Computed values

[optB88-vdW//rev-vdW-DF2] surface reaction of adsorbed H2O with adsorbed I, giving adsorbed HI and OH, on the mixed Sc/Si-terminated (010) face of ScSi with axes ordered c < a < b (remark: the same calculation in rev-vdW-DF2 missed its lab check): activation energy relative to the separately adsorbed reactants = 1.05 eV
[r2SCAN+rVV10//rev-vdW-DF2] the reaction RuF5* + H* → RuF4* + HF* on Ru/Si-terminated CsCl-type RuSi(110) precovered with 10.3 H per nm², 0.97 nm² cell (remark: the same calculation in rev-vdW-DF2 missed its lab check on clean surfaces' barriers; the layer rearranges into a higher form than its reference, and a lower one may exist; it may split as it lands; an adsorbed state may be short-lived; the barrier may be far too high, as the path may not begin at the reactant's lowest pose; the surface itself rearranges; a lower path, on which other bonds change too, may exist): activation energy relative to the separately adsorbed reactants = 2.69 eV